Task: estimate the rev-vdW-DF2 result for the band of the antisymmetric Mo-Cl stretch of Cl bonded to Mo (mixed with the skeletal bend at Mo bonded to four Cl and N; one mode per cell) at the reacting site before the step N-MoCl4* + NH3 → N-MoCl3(NH2)* + HCl (earlier: MoCl5 binds at N-H and loses Cl as HCl; one surface proton had also moved) on (0001)-oriented β-Si3N4 with 6.0 NH2 and 6.0 NH surface species per nm² (A_cell = 1.5 nm²) (remark: not checked against measurements; less sure, as it couples to atoms that were held).
Answer: per-cell infrared absorption intensity for light polarized normal to the surface 0.0 km/mol

Task: estimate the DFT (PBEsol) result for the band of the umbrella of SiH3 bonded to Ge (2 modes per cell) at the reacting site after the step Si2H6(g) → SiH3* + SiH3* (at the two atoms of one dimer (bare Ge and bare Ge)) on (001) face of silicon (2×1 structure, rest of the surface covered with H) (A_cell = 2.4 nm²) (remark: not checked against measurements; the product may have lower forms; rough, from few k-points).
Answer: IR intensity per cell summed over both in-plane directions 290 km/mol